DFT results

At the r2SCAN meta-GGA level, LuFe2B2 (space group I4/mmm) shows a total magnetic moment per atom of 0.67 μ_B/atom.
At the r2SCAN meta-GGA level, RbAg3S2 (space group P-3m1) shows a total magnetic moment per atom of 0.00 μ_B/atom.
At the r2SCAN+U level, HgHfF6 (space group R-3) shows a total magnetic moment per atom of 0.00 μ_B/atom.
At the r2SCAN+rVV10 level, Cs2RuCl7 (space group Fm-3m) (remark: the magnetic order is undecided) shows a total magnetic moment per atom of 0.30 μ_B/atom.
According to r2SCAN meta-GGA, K2PdI2Br4 (space group Cm) has a total magnetic moment per atom of 0.00 μ_B/atom.
According to HSE06+D3, Ta2CS2 (space group R-3m) has a total magnetic moment per atom of 0.00 μ_B/atom.
At the r2SCAN meta-GGA level, ZrTi2O2 (space group Cmmm) shows a total magnetic moment per atom of 0.00 μ_B/atom.
At the r2SCAN meta-GGA level, CaCrSb (space group P4/nmm) shows a total magnetic moment per atom of 0.00 μ_B/atom.
At the r2SCAN+D4 level, Bi2WO6 (space group Aea2) shows a total magnetic moment per atom of 0.00 μ_B/atom.
At the r2SCAN meta-GGA level, Sc6ZnAlN2 (space group Fm-3m) shows a total magnetic moment per atom of 0.00 μ_B/atom.
According to r2SCAN+U, MoIBr2 (space group Cmcm) has a total magnetic moment per atom of 0.00 μ_B/atom.
At the r2SCAN meta-GGA level, Li3Hg (space group I-43m) shows a total magnetic moment per atom of 0.00 μ_B/atom.
At the r2SCAN meta-GGA level, IrPtAl2 (space group Fm-3m) shows a total magnetic moment per atom of 0.00 μ_B/atom.
At the r2SCAN meta-GGA level, Cu2Pd5O8 (space group Immm) shows a total magnetic moment per atom of 0.09 μ_B/atom.
At the r2SCAN+rVV10 level, Ca(H2PO4)2·H2O (space group P-1) shows a total magnetic moment per atom of 0.00 μ_B/atom.
At the HSE06 hybrid DFT level, ordered Na0.5Li0.5PO3 (space group P1) shows a total magnetic moment per atom of 0.00 μ_B/atom.